Relaxed structures from a DFT study of these cases:
- C on Si's site with added F near the interface of SiO2 on the polar faces of 4H-SiC
- C on Si's site near the interface of SiO2 on the polar faces of 4H-SiC

They can include metastable forms and reference structures, such as a clean host or a free molecule. Learned potentials proposed many of the starting structures, and made any amorphous part.

A periodic cell (C92FH8O63Si119, net moment 1 μB), relaxed in HSE06:
283
Lattice="11.0972 0 0 -0.4268 11.089 0 -0.8096 0.6209 25.9901" pbc="T T T"
C 4.035 4.59 0.507
C 7.955 0.996 0.748
C 4.917 1.588 0.656
C 0.956 5.257 0.742
C 6.144 6.817 0.718
C 3.161 7.582 0.657
C 8.263 8.985 0.718
C 10.841 0.061 0.783
C 1.869 2.332 0.774
C 10.008 3 0.797
C 7.018 3.839 0.775
C 9.173 6.02 0.813
C 0.174 8.243 0.834
C 5.299 9.771 0.807
C 2.306 10.512 0.784
Si 3.607 2.851 1.239
Si 2.735 5.81 1.192
Si 6.582 2.124 1.35
Si 5.713 5.078 1.284
Si 7.027 10.271 1.305
Si 1.446 0.613 1.401
Si 0.593 3.534 1.401
Si 8.728 4.266 1.383
Si 7.844 7.275 1.361
Si 4.874 8.041 1.363
Si 1.885 8.771 1.376
Si 9.97 9.45 1.403
Si 4.023 10.996 1.379
Si 9.626 1.314 1.508
Si -0.241 6.539 1.46
C 2.728 5.802 3.144
C 6.574 2.091 3.23
C 3.595 2.848 3.163
C 8.723 4.296 3.246
C 5.69 5.053 3.169
C 7.869 7.258 3.241
C 7.028 10.246 3.231
C 1.453 0.62 3.279
C 9.595 1.333 3.338
C 0.601 3.568 3.278
C -0.24 6.527 3.314
C 4.882 8.024 3.25
C 1.897 8.756 3.266
C 9.987 9.467 3.288
C 4.022 10.984 3.256
Si 5.285 3.329 3.827
Si 2.324 4.084 3.83
Si 7.402 5.521 3.799
Si 4.43 6.293 3.829
Si 6.16 0.369 3.872
Si 3.171 1.13 3.864
Si 0.197 1.854 3.931
Si 8.279 2.57 3.867
Si 10.421 4.803 3.903
Si 1.471 7.025 3.889
Si 9.563 7.749 3.923
Si 6.606 8.493 3.9
Si 3.605 9.254 3.891
Si 0.608 9.979 3.903
Si 8.719 10.702 3.919
C 7.378 5.46 5.636
C 8.267 2.548 5.733
C 5.275 3.311 5.72
C 2.321 4.096 5.738
C 4.433 6.299 5.726
C 6.162 0.347 5.759
C 3.171 1.126 5.764
C 0.188 1.873 5.804
C 10.396 4.817 5.786
C 1.458 7.033 5.798
C 9.574 7.758 5.82
C 6.659 8.442 5.839
C 3.62 9.247 5.785
C 0.614 9.991 5.798
C 8.726 10.72 5.798
Si 8.66 4.274 6.296
Si 5.681 5.038 6.324
Si 1.47 0.643 6.407
Si 9.564 1.373 6.383
Si 6.556 2.084 6.36
Si 3.582 2.852 6.384
Si 0.615 3.617 6.382
Si 2.745 5.816 6.394
Si 7.954 7.027 6.428
Si 4.918 8.005 6.402
Si 1.909 8.763 6.412
Si 9.999 9.504 6.419
Si 7.03 10.231 6.425
Si 4.029 10.978 6.397
Si -0.26 6.54 6.452
C 8.514 4.434 8.129
C 6.511 2.134 8.239
C 5.615 5.037 8.2
C 8.268 6.03 8.22
C 1.484 0.698 8.294
C 9.553 1.489 8.254
C 3.569 2.873 8.282
C 0.612 3.682 8.257
C 2.731 5.858 8.287
C 4.999 8.004 8.288
C 1.936 8.802 8.298
C 10.042 9.623 8.305
C 7.012 10.449 8.313
C 4.034 11 8.292
C -0.304 6.628 8.37
F 7.668 8.161 8.369
Si 9.978 3.241 8.812
Si 6.887 3.838 8.794
Si -0.221 0.283 8.912
Si 7.841 1.044 8.917
Si 4.846 1.645 8.935
Si 1.877 2.433 8.924
Si 3.975 4.597 8.91
Si 1.032 5.392 8.939
Si 6.308 6.616 8.874
Si 3.247 7.564 8.921
Si 0.215 8.356 8.939
Si 5.345 9.787 8.929
Si 2.337 10.536 8.922
C 9.427 6.478 9.039
Si 8.374 9.445 9.035
C 9.274 6.236 10.52
C 6.99 3.896 10.644
C 10.057 3.169 10.673
C -0.225 0.263 10.801
C 7.885 0.998 10.825
C 1.913 2.461 10.827
C 4.054 4.645 10.816
C 1.084 5.391 10.835
C 6.235 6.852 10.755
C 3.228 7.604 10.824
C 0.23 8.371 10.816
C 8.335 9.161 10.839
C 5.338 9.824 10.832
C 2.346 10.573 10.809
C 4.886 1.689 10.862
Si 8.749 4.457 10.993
Si 7.944 7.367 11.336
Si 1.493 0.733 11.412
Si 9.596 1.508 11.438
Si 6.61 2.229 11.438
Si 0.61 3.676 11.446
Si 5.794 5.13 11.373
Si -0.203 6.629 11.401
Si 4.947 8.089 11.44
Si 1.938 8.85 11.425
Si 10.061 9.625 11.428
Si 3.611 2.945 11.497
Si 2.795 5.883 11.457
Si 7.028 10.365 11.465
Si 4.042 11.041 11.482
C 8.759 4.452 12.734
C 7.94 7.342 13.237
C 1.497 0.736 13.268
C 5.837 5.139 13.251
C -0.257 6.598 13.29
C 1.91 8.851 13.296
C 10.047 9.632 13.282
C 7.038 10.354 13.339
C 9.597 1.529 13.413
C 6.636 2.247 13.363
C 0.575 3.683 13.396
C 2.81 5.911 13.359
C 4.954 8.102 13.387
C 4.042 11.034 13.404
C 3.598 2.975 13.458
Si 7.658 5.513 13.745
Si 8.373 2.972 13.806
Si 10.208 4.861 13.802
Si 9.625 7.88 13.834
Si 4.581 6.352 13.914
Si 1.451 7.127 13.894
Si 6.693 8.586 13.936
Si 0.652 10.104 13.891
Si 8.749 10.849 13.933
Si 6.187 0.5 13.965
Si 3.181 1.203 13.966
Si 0.24 1.934 13.989
Si 5.366 3.476 13.951
Si 2.26 4.25 14.034
Si 3.59 9.264 14.029
C 8.732 4.475 15.066
H 1.28 7.194 15.339
O 4.82 6.212 15.541
O 9.562 7.996 15.463
O 0.701 10.265 15.533
O 6.07 0.519 15.578
O 2.966 1.088 15.596
O 0.438 1.706 15.649
O 5.534 3.683 15.58
O 1.996 4.531 15.648
O 7.021 8.602 15.565
O 3.36 8.977 15.644
O 8.752 10.569 15.561
Si 8.508 9.052 16.114
Si 1.544 0.598 16.222
H 8.712 4.493 16.152
Si 5.199 4.963 16.511
Si 6.226 0.793 17.146
H 10.399 1.799 17.095
Si 2.407 5.178 17.084
O 2.451 6.793 17.078
Si 3.088 8.287 17.103
O 7.454 1.816 17.336
O 3.888 4.615 17.386
O 6.277 5.318 17.651
O 8.766 8.977 17.681
O 1.651 0.446 17.823
O 4.892 1.491 17.755
O 4.538 8.223 17.797
O 6.077 10.438 17.835
O 10.019 1.573 17.952
O 2.087 9.141 18.046
O 1.515 4.629 18.315
Si 8.612 2.186 18.397
O 8.72 3.807 18.515
Si 5.588 9.11 18.627
O 8.953 6.508 18.703
Si 8.398 8.017 18.922
Si 1.484 10.354 18.933
O 6.788 8.109 19.026
Si 4.552 2.256 19.146
Si 5.878 5.078 19.244
O 2.99 2.642 19.262
O 5.478 3.527 19.409
Si 8.696 5.105 19.485
Si 1.883 3.745 19.637
H 4.83 5.977 19.714
O 0.086 10.04 19.669
O 8.179 1.48 19.788
O 4.885 9.611 19.975
O 7.22 5.266 20.128
O 2.524 10.69 20.149
O 0.525 3.043 20.168
O 4.955 1.211 20.301
O 9.055 8.621 20.251
O 9.782 4.878 20.651
Si 4.068 10.804 20.666
Si -0.996 9.704 20.822
O 2.436 4.683 20.865
Si 8.681 1.178 21.288
Si -0.513 3.619 21.283
O 9.259 10.994 21.316
O 9.549 2.478 21.733
O 1.05 6.708 21.767
O -0.253 9.007 22.082
O 7.361 0.943 22.22
Si 1.656 5.258 22.171
O 4.525 10.697 22.215
O 0.421 4.223 22.48
Si 0.181 7.627 22.776
Si 5.634 11.524 23.075
O 9.969 6.764 23.229
O 2.534 5.501 23.505
O 5.231 1.556 23.861
O 8.838 4.418 24.132
O 1.124 7.902 24.069
O 4.065 3.661 24.233
O 9.759 1.98 24.334
O 5.068 5.948 24.336
O 3.917 8.132 24.295
O 6.657 8.212 24.309
O 6.165 10.621 24.291
O 2.616 1.53 24.383
O 2.388 10.076 24.37
O 8.704 10.327 24.362
O -0.006 11.191 24.363
Si 9.589 5.841 24.494
Si 3.659 5.142 24.616
Si 4.061 2.167 24.764
Si 5.304 7.472 24.844
Si 2.429 8.523 24.797
Si 7.301 9.637 24.853
Si 1.492 11.274 24.932
Si 9.626 11.577 24.912
Si 8.801 3.071 25.067
O -0.105 5.634 25.319
O 7.457 2.079 25.359
O 8.548 6.727 25.373
H 0.968 2.958 25.671
H 6.239 4.443 25.671
H -0.651 8.821 25.73
H 4.468 10.401 25.704

A periodic cell (C92FH8O63Si119, net moment 1 μB), relaxed in HSE06:
283
Lattice="11.0972 0 0 -0.4268 11.089 0 -0.8096 0.6209 25.9901" pbc="T T T"
C 4.051 4.588 0.529
C 7.962 0.993 0.74
C 4.928 1.579 0.659
C 0.966 5.248 0.735
C 6.152 6.812 0.727
C 3.166 7.571 0.659
C 8.271 8.979 0.718
C 10.852 0.053 0.78
C 1.892 2.317 0.756
C 10.014 2.995 0.792
C 7.019 3.836 0.78
C 9.18 6.014 0.813
C 0.183 8.235 0.828
C 5.306 9.762 0.803
C 2.318 10.496 0.785
Si 3.626 2.844 1.245
Si 2.742 5.803 1.204
Si 5.73 5.079 1.314
Si 7.033 10.271 1.294
Si 1.462 0.602 1.393
Si 6.591 2.12 1.353
Si 0.614 3.515 1.372
Si 8.726 4.263 1.381
Si 7.853 7.27 1.368
Si 4.876 8.034 1.363
Si 1.892 8.755 1.383
Si 9.981 9.442 1.397
Si 4.033 10.987 1.379
Si 9.634 1.307 1.5
Si -0.23 6.531 1.451
C 6.585 2.093 3.233
C 3.621 2.845 3.169
C 0.632 3.535 3.236
C 8.72 4.293 3.245
C 5.721 5.065 3.213
C 2.733 5.797 3.161
C 4.878 8.021 3.247
C 7.033 10.252 3.214
C 1.474 0.605 3.268
C 9.604 1.322 3.329
C -0.236 6.508 3.3
C 7.875 7.266 3.253
C 1.898 8.735 3.277
C 10.001 9.456 3.281
C 4.033 10.978 3.257
Si 5.31 3.338 3.847
Si 2.34 4.071 3.825
Si 10.447 4.757 3.835
Si 4.433 6.293 3.85
Si 6.171 0.374 3.87
Si 3.188 1.128 3.864
Si 0.214 1.831 3.909
Si 8.294 2.563 3.864
Si 7.438 5.543 3.864
Si 1.457 7.004 3.921
Si 9.578 7.739 3.918
Si 6.595 8.51 3.873
Si 3.602 9.252 3.891
Si 0.619 9.969 3.899
Si 8.727 10.688 3.909
C 8.289 2.538 5.729
C 5.321 3.346 5.744
C 2.344 4.076 5.73
C 10.434 4.693 5.662
C 6.175 0.369 5.76
C 3.194 1.136 5.765
C 0.208 1.82 5.778
C 7.456 5.542 5.761
C 4.425 6.306 5.752
C 9.57 7.746 5.813
C 6.596 8.503 5.789
C 3.597 9.257 5.783
C 0.625 9.985 5.79
C 8.731 10.687 5.787
C 1.383 6.993 5.859
Si 0.65 3.542 6.346
Si 8.74 4.249 6.294
Si 1.498 0.624 6.408
Si 9.585 1.332 6.368
Si 6.595 2.099 6.367
Si 3.624 2.863 6.384
Si 5.728 5.087 6.363
Si 2.717 5.801 6.417
Si -0.437 6.349 6.435
Si 7.881 7.264 6.443
Si 4.878 8.027 6.395
Si 1.89 8.758 6.425
Si 10.026 9.48 6.412
Si 7.021 10.233 6.412
Si 4.047 10.995 6.398
C 8.945 4.327 8.128
C 9.594 1.346 8.239
C 6.658 2.18 8.245
C 0.691 3.507 8.218
C 5.745 5.14 8.242
C 9.913 5.622 8.226
C 1.523 0.667 8.299
C 3.655 2.894 8.28
C 2.66 5.828 8.304
C 4.896 8.065 8.286
C 2.017 8.934 8.311
C 10.041 9.567 8.299
C 7.033 10.284 8.299
C 4.112 11.08 8.292
F 0.41 7.167 8.449
C 7.952 7.317 8.362
Si 10.093 3.033 8.807
Si 7.092 3.937 8.794
Si -0.206 0.214 8.911
Si 7.898 0.929 8.91
Si 4.955 1.71 8.934
Si 1.966 2.387 8.916
Si 4.017 4.631 8.912
Si 0.826 5.223 8.9
Si 6.186 6.852 8.917
Si 3.18 7.576 8.93
Si 8.328 9.078 8.94
Si 5.331 9.799 8.933
Si 2.434 10.612 8.931
C 9.091 6.556 9.04
Si 0.344 8.667 9.041
C 9.119 6.272 10.521
C 7.008 3.912 10.643
C 10.063 3.136 10.668
C 7.894 0.972 10.817
C 1.927 2.458 10.823
C 4.04 4.653 10.814
C 1.005 5.387 10.791
C 6.156 6.883 10.801
C 3.187 7.613 10.832
C 0.221 8.413 10.843
C 8.309 9.12 10.822
C 5.321 9.828 10.836
C 2.364 10.592 10.82
C -0.647 11.336 10.802
C 4.911 1.708 10.861
Si 8.76 4.451 10.99
Si -0.277 6.645 11.348
Si 1.494 0.734 11.417
Si 9.598 1.485 11.442
Si 6.634 2.232 11.424
Si 0.602 3.663 11.441
Si 5.78 5.139 11.368
Si 2.748 5.882 11.424
Si 7.865 7.38 11.393
Si 10.014 9.628 11.436
Si 7.028 10.342 11.448
Si 3.619 2.949 11.494
Si 4.898 8.107 11.472
Si 1.937 8.874 11.456
Si 4.053 11.061 11.491
C 8.772 4.447 12.73
C 5.83 5.134 13.247
C 1.49 0.737 13.273
C 2.782 5.908 13.333
C -0.284 6.61 13.253
C 7.908 7.337 13.277
C 1.899 8.862 13.317
C 10.024 9.633 13.289
C 7.03 10.344 13.334
C 9.594 1.52 13.416
C 6.646 2.248 13.353
C 0.573 3.682 13.391
C 4.925 8.11 13.411
C 4.04 11.044 13.412
C 3.598 2.976 13.456
Si 7.653 5.502 13.745
Si 8.379 2.968 13.804
Si 10.209 4.866 13.795
Si 9.602 7.881 13.839
Si 5.368 3.472 13.945
Si 4.561 6.346 13.903
Si 1.427 7.126 13.872
Si 0.631 10.109 13.899
Si 8.733 10.846 13.941
Si 6.19 0.503 13.961
Si 3.175 1.207 13.969
Si 0.235 1.934 13.992
Si 2.255 4.25 14.027
Si 6.67 8.588 13.962
Si 3.575 9.277 14.051
C 8.733 4.471 15.063
H 1.244 7.168 15.32
O 4.793 6.199 15.53
O 9.549 7.998 15.468
O 0.681 10.272 15.54
O 6.082 0.527 15.575
O 2.958 1.089 15.599
O 5.536 3.678 15.575
O 1.995 4.532 15.643
O 7.004 8.614 15.589
O 8.738 10.572 15.57
O 0.433 1.714 15.653
O 3.344 9 15.666
H 8.709 4.49 16.149
Si 8.499 9.056 16.125
Si 1.535 0.603 16.227
Si 5.191 4.957 16.503
Si 6.225 0.795 17.145
H 10.395 1.809 17.094
Si 2.404 5.179 17.079
O 2.443 6.795 17.07
Si 3.078 8.289 17.115
O 7.451 1.818 17.345
O 3.883 4.612 17.383
O 6.271 5.322 17.641
O 8.768 8.982 17.69
O 1.65 0.446 17.827
O 4.889 1.491 17.751
O 4.531 8.219 17.803
O 6.07 10.438 17.834
O 10.019 1.578 17.951
O 2.078 9.135 18.064
O 1.516 4.635 18.317
Si 8.613 2.188 18.401
O 8.721 3.81 18.519
Si 5.583 9.11 18.627
O 8.954 6.512 18.709
Si 8.396 8.021 18.929
Si 1.481 10.357 18.942
O 6.786 8.111 19.028
Si 4.551 2.257 19.142
Si 5.875 5.08 19.235
O 2.99 2.645 19.262
O 5.479 3.528 19.401
Si 8.695 5.108 19.489
Si 1.886 3.751 19.639
H 4.825 5.977 19.706
O 0.082 10.046 19.677
O 8.186 1.479 19.792
O 4.881 9.613 19.975
O 7.216 5.269 20.123
O 0.526 3.051 20.168
O 2.522 10.697 20.155
O 4.956 1.214 20.297
O 9.05 8.625 20.26
O 9.778 4.881 20.658
Si 4.068 10.808 20.667
Si -0.997 9.704 20.83
O 2.442 4.682 20.871
Si 8.687 1.181 21.293
Si -0.511 3.624 21.286
O 9.263 10.995 21.329
O 9.555 2.481 21.736
O 1.06 6.706 21.773
O -0.249 9.004 22.085
O 7.366 0.947 22.222
Si 1.665 5.256 22.179
O 4.53 10.7 22.215
O 0.425 4.225 22.483
Si 0.185 7.623 22.778
Si 5.641 11.523 23.076
O 9.97 6.761 23.226
O 2.541 5.497 23.517
O 5.24 1.556 23.863
O 8.846 4.413 24.126
O 1.125 7.896 24.073
O 4.062 3.655 24.244
O 9.761 1.972 24.333
O 5.078 5.938 24.344
O 3.922 8.117 24.302
O 6.661 8.205 24.312
O 6.173 10.616 24.289
O 2.629 1.515 24.386
O 2.396 10.062 24.366
O 8.712 10.319 24.362
O 0.004 11.186 24.361
Si 9.595 5.837 24.49
Si 3.667 5.139 24.629
Si 4.069 2.159 24.769
Si 2.433 8.51 24.799
Si 5.312 7.462 24.852
Si 7.308 9.63 24.853
Si 1.502 11.259 24.932
Si 9.635 11.57 24.909
Si 8.803 3.067 25.061
O -0.094 5.634 25.31
O 7.455 2.084 25.353
O 8.552 6.719 25.371
H 1.017 2.931 25.651
H 6.224 4.448 25.676
H -0.635 8.818 25.723
H 4.467 10.39 25.7

A periodic cell (C92FH8O63Si119, charge -1), relaxed in HSE06:
283
Lattice="11.0972 0 0 -0.4268 11.089 0 -0.8096 0.6209 25.9901" pbc="T T T"
C 4.058 4.63 0.509
C 3.164 7.624 0.639
C 4.935 1.631 0.665
C 0.965 5.3 0.729
C 6.145 6.86 0.709
C 8.267 9.032 0.715
C 10.845 0.117 0.782
C 7.96 1.045 0.757
C 1.885 2.386 0.765
C 10.01 3.052 0.806
C 7.028 3.888 0.795
C 9.177 6.067 0.81
C 0.177 8.292 0.816
C 5.302 9.815 0.8
C 2.315 10.561 0.774
Si 3.625 2.896 1.249
Si 2.749 5.847 1.18
Si 5.731 5.127 1.31
Si 7.029 10.323 1.301
Si 1.457 0.669 1.391
Si 6.596 2.175 1.379
Si 0.605 3.581 1.401
Si 8.732 4.321 1.408
Si -0.233 6.584 1.445
Si 7.842 7.318 1.355
Si 4.871 8.084 1.354
Si 1.89 8.818 1.364
Si 9.976 9.502 1.396
Si 4.031 11.041 1.384
Si 9.628 1.368 1.524
C 2.753 5.833 3.112
C 3.62 2.895 3.17
C 5.722 5.108 3.205
C 7.86 7.313 3.222
C 4.876 8.069 3.234
C 1.903 8.802 3.242
C 7.029 10.307 3.215
C 1.468 0.679 3.255
C 6.595 2.15 3.261
C 0.616 3.611 3.272
C 8.73 4.359 3.273
C -0.23 6.57 3.288
C 9.993 9.525 3.267
C 4.033 11.034 3.257
C 9.596 1.394 3.354
Si 2.34 4.124 3.83
Si 4.441 6.336 3.836
Si 6.169 0.426 3.885
Si 3.182 1.177 3.868
Si 0.21 1.898 3.935
Si 8.298 2.646 3.921
Si 5.306 3.385 3.858
Si 10.44 4.847 3.905
Si 7.432 5.595 3.865
Si 1.497 7.054 3.851
Si 9.559 7.799 3.883
Si 6.593 8.559 3.863
Si 3.603 9.302 3.886
Si 0.619 10.04 3.883
Si 8.722 10.753 3.921
C 2.344 4.11 5.738
C 4.455 6.335 5.737
C 1.522 7.012 5.707
C 9.512 7.795 5.724
C 0.633 10.086 5.741
C 6.171 0.417 5.772
C 3.189 1.174 5.768
C 0.198 1.907 5.804
C 8.295 2.659 5.809
C 5.309 3.377 5.754
C 10.431 4.839 5.771
C 7.428 5.588 5.752
C 6.595 8.548 5.774
C 3.617 9.301 5.773
C 8.711 10.773 5.792
Si 1.482 0.678 6.405
Si 9.575 1.41 6.399
Si 6.587 2.142 6.391
Si 3.611 2.887 6.394
Si 0.633 3.634 6.385
Si 8.731 4.402 6.415
Si 5.723 5.107 6.367
Si 2.757 5.832 6.379
Si -0.27 6.57 6.412
Si 7.877 7.294 6.401
Si 4.885 8.06 6.386
Si 1.904 8.787 6.408
Si 10.002 9.54 6.408
Si 7.016 10.27 6.412
Si 4.035 11.022 6.402
F 0.217 8.236 7.09
C 5.7 5.112 8.248
C 1.477 0.671 8.303
C 9.562 1.446 8.269
C 6.599 2.149 8.271
C 3.608 2.889 8.292
C 0.644 3.62 8.262
C 8.754 4.55 8.323
C 2.705 5.856 8.286
C 8.009 7.188 8.318
C 4.928 8.046 8.279
C 9.955 9.612 8.339
C 7.013 10.256 8.3
C 4.045 11.036 8.299
C -0.472 6.459 8.376
C 1.984 8.813 8.36
Si 6.997 3.901 8.845
Si -0.255 0.216 8.927
Si 7.878 0.917 8.919
Si 4.89 1.667 8.944
Si 1.904 2.398 8.927
Si 10.031 3.167 8.859
Si 3.999 4.619 8.919
Si 0.971 5.339 8.93
C 9.146 6.091 8.859
Si 6.213 6.804 8.897
Si 3.21 7.566 8.938
Si 0.148 8.291 8.919
Si 8.311 9.015 8.925
Si 5.309 9.78 8.926
Si 2.344 10.53 8.94
C 9.138 6.099 10.474
C 10.05 3.096 10.716
C 6.967 3.847 10.691
C 7.874 0.924 10.829
C 1.901 2.414 10.837
C 4.027 4.61 10.826
C 1.047 5.337 10.832
C 6.154 6.825 10.788
C 3.191 7.562 10.842
C 0.182 8.305 10.813
C 8.287 9.045 10.812
C 5.301 9.784 10.832
C 2.322 10.537 10.827
C -0.672 11.289 10.818
C 4.874 1.653 10.873
Si 8.724 4.368 11.042
Si -0.285 6.559 11.332
Si 7.883 7.284 11.332
Si 1.466 0.684 11.42
Si 6.597 2.166 11.444
Si 5.76 5.093 11.387
Si 1.887 8.802 11.417
Si 10.007 9.55 11.397
Si 7.014 10.279 11.437
Si 9.583 1.433 11.454
Si 3.594 2.904 11.499
Si 0.597 3.625 11.461
Si 2.755 5.841 11.456
Si 4.895 8.057 11.464
Si 4.016 11.002 11.485
C 8.736 4.373 12.775
C 7.904 7.266 13.243
C 1.468 0.685 13.279
C 5.807 5.086 13.268
C -0.308 6.533 13.25
C 1.872 8.799 13.297
C 10.008 9.57 13.268
C 7.013 10.285 13.327
C 9.572 1.464 13.432
C 6.616 2.185 13.377
C 0.554 3.63 13.416
C 2.774 5.859 13.362
C 4.915 8.057 13.406
C 4.015 10.985 13.411
C 3.576 2.925 13.465
Si 8.351 2.902 13.837
Si 10.184 4.805 13.818
Si 7.631 5.447 13.766
Si 9.589 7.817 13.816
Si 4.545 6.302 13.918
Si 1.399 7.069 13.867
Si 6.664 8.523 13.933
Si 0.611 10.049 13.885
Si 8.72 10.783 13.926
Si 6.166 0.435 13.96
Si 3.155 1.151 13.966
Si 0.214 1.879 13.997
Si 5.342 3.419 13.956
Si 2.238 4.198 14.04
Si 3.55 9.217 14.03
C 8.709 4.416 15.098
H 1.212 7.117 15.315
O 9.538 7.933 15.452
O 0.664 10.214 15.534
O 6.063 0.45 15.58
O 2.945 1.034 15.599
O 5.503 3.631 15.591
O 4.784 6.166 15.55
O 6.996 8.541 15.567
O 8.725 10.508 15.559
O 0.413 1.657 15.662
O 1.991 4.475 15.663
O 3.322 8.944 15.653
Si 8.487 8.99 16.102
Si 1.52 0.545 16.215
H 8.69 4.446 16.183
Si 5.178 4.918 16.511
Si 6.212 0.75 17.14
H 10.388 1.75 17.082
Si 2.394 5.139 17.088
O 2.426 6.754 17.077
Si 3.065 8.247 17.104
O 7.442 1.774 17.331
O 3.875 4.584 17.409
O 6.264 5.277 17.649
O 4.88 1.463 17.742
O 8.746 8.929 17.672
O 4.517 8.185 17.8
O 1.216 11.492 17.819
O 10.011 1.546 17.948
O 6.053 10.406 17.859
O 2.071 9.094 18.063
O 1.504 4.598 18.327
Si 8.602 2.154 18.385
O 8.707 3.776 18.511
Si 5.565 9.07 18.635
O 8.938 6.475 18.708
Si 8.381 7.984 18.921
Si 1.472 10.319 18.933
O 6.77 8.073 19.035
Si 4.543 2.219 19.137
Si 5.867 5.038 19.24
O 2.984 2.61 19.272
O 5.472 3.486 19.412
Si 8.684 5.069 19.484
Si 1.881 3.718 19.647
H 4.821 5.936 19.717
O 0.066 10.018 19.66
O 8.172 1.458 19.782
O 4.859 9.559 19.989
O 7.209 5.227 20.127
O 0.525 3.014 20.182
O 9.041 8.595 20.247
O 2.508 10.659 20.154
O 4.951 1.166 20.281
O 9.774 4.848 20.647
Si 4.054 10.768 20.668
Si 10.085 9.682 20.814
O 2.433 4.657 20.875
Si 8.672 1.159 21.282
Si -0.516 3.597 21.289
O 9.241 10.969 21.309
O 9.546 2.453 21.73
O 1.052 6.691 21.767
O -0.249 8.999 22.067
O 7.346 0.937 22.204
Si 1.656 5.241 22.18
O 4.518 10.685 22.217
O 0.414 4.211 22.483
Si 0.192 7.625 22.771
Si 5.622 11.531 23.069
O 9.97 6.779 23.22
O 2.535 5.487 23.511
O 5.221 1.573 23.838
O 1.144 7.917 24.049
O 8.829 4.452 24.127
O 4.12 3.697 24.242
O 9.745 2.029 24.337
O 5.069 5.997 24.318
O 3.925 8.186 24.281
O 6.665 8.253 24.304
O 2.367 10.115 24.348
O 6.163 10.655 24.296
O 2.632 1.579 24.386
O 8.705 10.38 24.36
O -0.005 11.259 24.357
Si 9.584 5.869 24.494
Si 3.68 5.17 24.623
Si 4.083 2.203 24.773
Si 5.306 7.517 24.839
Si 2.433 8.564 24.786
Si 7.308 9.678 24.857
Si 1.496 11.324 24.928
Si 9.626 11.631 24.916
Si 8.791 3.118 25.08
O -0.103 5.668 25.306
O 7.441 2.139 25.367
O 8.541 6.754 25.366
H 0.996 3.025 25.661
H 6.247 4.491 25.691
H -0.651 8.873 25.712
H 4.465 10.446 25.699
